DFT results

SnGeBi4Te8, sheet, +2% uniaxial strain in its plane, at right angles to a shortest lattice vector, other dimensions held
functional: HSEsol
remark: doubtful: the step to a band edge, which was taken from another method's bands, may not hold here
ionization potential: 5.5 eV

InSbSe2Te, two-dimensional (2D) nanosheet
functional: HSE06 hybrid DFT
remark: doubtful
ionization potential: 5.9 eV

PtPdSe2S2, two-dimensional (2D) nanosheet, +0.5% uniaxial strain along a shortest lattice vector
functional: HSE06@PBE
remark: doubtful
ionization potential: 6.4 eV

Mo3Se2S4, two-dimensional (2D) nanosheet
functional: DFT (PBE)
ionization potential: 5.7 eV

MoSeTe, two-dimensional (2D) nanosheet
functional: r2SCAN meta-GGA
remark: doubtful
ionization potential: 5.7 eV

BiGe2SbS5, two-dimensional (2D) nanosheet, +2.25% biaxial strain in its plane
functional: r2SCAN meta-GGA
remark: doubtful
ionization potential: 5.8 eV

InSe, two-dimensional (2D) nanosheet
functional: HSE06@PBE
ionization potential: 5.8 eV

Bi2InSb3Te9, sheet
functional: DFT (PBEsol)
remark: doubtful
ionization potential: 5.0 eV

ordered ZrSe1.5S0.5, two-dimensional (2D) nanosheet
functional: PBE0@PBE
ionization potential: 6.5 eV

SnSe, two-dimensional (2D) nanosheet, +4.5% biaxial strain in its plane
functional: r2SCAN meta-GGA
remark: doubtful: it relaxed to a cell whose proportions differ from the given one's by over 8%
ionization potential: 5.2 eV

BiAsSe2Te, two-dimensional (2D) nanosheet, +2% biaxial strain in its plane
functional: DFT (PBE)
remark: doubtful
ionization potential: 6.0 eV

WSSe, two-dimensional (2D) nanosheet
functional: r2SCAN meta-GGA
ionization potential: 5.6 eV

BiSbSe3, two-dimensional (2D) nanosheet
functional: DFT (PBE)
ionization potential: 5.6 eV

MgAl2H8, two-dimensional (2D) nanosheet, +1.5% biaxial strain in its plane
functional: LAK
ionization potential: 8.2 eV

PbSnO2, two-dimensional (2D) nanosheet
functional: DFT-LDA
remark: doubtful
ionization potential: 5.8 eV

ordered Cd0.5Zn0.5Cl2, two-dimensional (2D) nanosheet, +2% biaxial strain in its plane
functional: DFT (PBE)
ionization potential: 8.0 eV

As2SeTe2, two-dimensional (2D) nanosheet, on the lattice of Sb2SeTe2
functional: HSEsol
ionization potential: 5.7 eV

Sb2Te2Se, two-dimensional (2D) nanosheet
functional: PBE+D4
ionization potential: 5.0 eV

CdSnO2, sheet
functional: HSE06@PBE
ionization potential: 5.3 eV

GeTe, two-dimensional (2D) nanosheet
functional: DFT (PBEsol)
ionization potential: 4.1 eV

ZrPb3S8, two-dimensional (2D) nanosheet, on the lattice of ZrSn3S8
functional: DFT (PBE)
ionization potential: 6.5 eV

ZrNBr, two-dimensional (2D) nanosheet, +2% biaxial strain in its plane
functional: HSE06@PBE
ionization potential: 7.1 eV

ZnMgO2, sheet
functional: DFT (PBE)
ionization potential: 4.8 eV

SbI3, two-dimensional (2D) nanosheet, -1.6% biaxial strain in its plane
functional: DFT-LDA
ionization potential: 6.0 eV

GeSb2Te4, two-dimensional (2D) nanosheet
functional: rev-vdW-DF2
remark: doubtful
ionization potential: 4.8 eV

MnI2, two-dimensional (2D) nanosheet
functional: DFT (PBEsol)
ionization potential: 5.4 eV

InS, two-dimensional (2D) nanosheet
functional: DFT (PBEsol)
ionization potential: 5.8 eV

GaTe, two-dimensional (2D) nanosheet
functional: vdW-DF-cx
ionization potential: 5.2 eV

ordered W0.5Mo0.5Te2, two-dimensional (2D) nanosheet
functional: PBE0@PBE
ionization potential: 5.3 eV

CoBrCl, two-dimensional (2D) nanosheet
functional: HSEsol
remark: doubtful: the run may have ended in a false, metastable or unconverged electronic or spin state
ionization potential: 7.2 eV

Sn3Se5S, two-dimensional (2D) nanosheet
functional: HSE03
remark: doubtful
ionization potential: 6.6 eV

GeS2, two-dimensional (2D) nanosheet
functional: HSE06 hybrid DFT
ionization potential: 6.4 eV